Calculated properties

| formula | symmetry | case | theory | remark | result |
|---|---|---|---|---|---|
| SiMe3(NMe2) adsorbed on α-cristobalite SiO2(101) with 4.9 OCH3 per nm² | - | molecular adsorption, coverage 0.61 nm⁻² | ωB97M-V//r2SCAN+rVV10 | not checked against measurements; at best metastable, as a reacted form is lower in r2SCAN+rVV10 | adsorption energy, defined as E(adsorbate/surface) − E(surface) − E(free adsorbate) -0.55 eV |
| monoclinic HfO2 | P21/c | Ba on Hf's site next to Nb on Hf's site, charge 0, spin 1/2, about C1 symmetry, nucleus: Ba with 8 O at 2.41 to 3.27 Å, part of the defect, 4.42 Å from the atom with the most spin | DD-PBE0 on HSE06 geometries | this charge is never the stable one; the isotropic part lacks core polarization | isotropic ¹³⁷Ba hyperfine coupling a 84.3 MHz; anisotropic ¹³⁷Ba hyperfine parameter b (A∥ = a + 2b) 27.7 MHz |